Computed values

formula  symmetry  case  method  remark  result  measured
RbDyO2  R-3m  -  PBEsol  -  density of states within about 0.2 eV of the Fermi energy 1.261 states/eV per atom; average vF 0.465 10⁵ m/s; spin polarisation near the Fermi level -100 %; highest spin moment of any atom 4.827 μ_B  -
In5GaAs2Sb4  Cm  Ti substituting for In (site 2 of 5), 1 in 15  r2SCAN  -  lattice parameter a 19.54 Å; cell length b 4.474 Å; cell parameter along the c axis 8.889 Å; ⟨d⟩ from the doped site to its 4 NNs 2.660 Å; lattice volume change on a per-atom basis -0.936 %  -
YTaN2  R-3m  -  PBEsol  -  wavenumber of the lowest-lying optical phonon at the Brillouin zone centre (negative if imaginary) 128.8 cm⁻¹  -
La6GaSb2  P-62m  (10-10) surface, 14.7 Å film  HSE06  -  density of states within about 0.2 eV of the Fermi energy 1.068 states/eV per atom  -
TaWMo2Se8  Imm2  Sc substituting for Mo, 1 in 4  rev-vdW-DF2  doubtful: it includes the strain energy of another functional's geometry  substitution energy E_sub -0.42 eV  -
ordered Ge0.5Si3.5C  Cm  -  mTASK  -  density of states within about 0.4 eV of the Fermi energy 0.036 states/eV per atom  -
PtB  I4/mmm  (100) surface, 5.7 Å film  TM  doubtful  density of states within about 0.2 eV of the Fermi energy 0.262 states/eV per atom  -
LaAuAgGe2  I-4m2  -  MS0  doubtful: it includes the strain energy of another functional's geometry  E_f -0.67 eV/atom  -
delafossite AgInO2  R-3m  Re substituting for Ag, 1 in 7  SOGGA11  doubtful: a missing or small moment may come from starting with too little spin, or none  total magnetization of the cell 0.000 μ_B; highest spin moment of any atom 0.000 μ_B  -
Co3NiB4  Pm  -  PBEsol  -  E_f -0.44 eV/atom  -
ScGa3Al2N6  P-4m2  -  r2SCAN  -  lattice parameter a 3.196 Å; cell parameter along the c axis 13.54 Å  -
Ni9Al2Ge  P4/mmm  point defect Al_Ni⁰ (site 2 of 4), 48-atom supercell  r2SCAN  -  mean radial displacement of the defect's first coordination shell (positive outward) 0.028 Å; largest displacement of a host atom 0.131 Å  -
SrCuGaN  P4/nmm  -  r2SCAN  -  lattice parameter a 3.786 Å; cell parameter along the c axis 9.573 Å  -
M-type LuTaO4  C2/c  point defect S_O (3-fold site), on 1 of 16 sublattice sites  MACE-MPA-0 (machine-learned potential)  -  substitution energy E_sub 4.63 eV  -
BaSrGeAs2  P21  -  PBEsol+D3(BJ)  -  average volume per atom 27.5 A^3/atom  -
PtZn3(100) surface  I4/mmm  3.8 Å thick layer  r2SCAN  -  work function 4.17 eV  -
YSeO3F  P21/c  point defect H_O (3-fold site), on 1 of 12 sublattice sites  GW (G0W0 from r²SCAN)  -  calculated largest Eg near the Fermi energy 2.685 eV; calculated HOMO-LUMO gap 2.685 eV  -
Nb3Te  Pm-3n  point defect S_Te, on 1 of 16 sublattice sites  MACE-MPA-0 (machine-learned potential)  -  substitution energy E_sub 0.21 eV  -
Ta4NbW3Ir2  Amm2  -  r2SCAN  -  average volume per atom 16.6 A^3/atom  -
In2NAs  P1  point defect V_In⁰ (site 6 of 6), relative to the pure elements, supercell of 24 atoms  r²SCAN+D3(BJ)  -  E_form 4.23 eV  -
Rb2PdF5  P4/mmm  point defect V_F⁰ (6-fold site), relative to the pure elements, supercell of 32 atoms  PET-MAD-S 1.6 (machine-learned potential)  -  E_form 2.90 eV  -
Ag2SnSe3  Cm  point defect Se_i⁰, 36-atom supercell  HSE06  -  calculated largest Eg near the Fermi energy 0.918 eV; calculated HOMO-LUMO gap 0.918 eV  undoped Ag2SnSe3 (phase not stated): band gap 0.81 eV (293 K, photoelectric gap, photoconductivity)
Zr4NiCu  I422  (100) surface, 13.1 Å film  LDA  doubtful: the average over energy may be far from the value at the Fermi level itself, and can even change the other way  density of states within about 0.2 eV of the Fermi energy 1.141 states/eV per atom  -
K5PdO2Br  P4/mmm  point defect Ca_K (10-fold site), on 1 of 20 sublattice sites  PBEsol  -  substitution energy E_sub -0.69 eV  -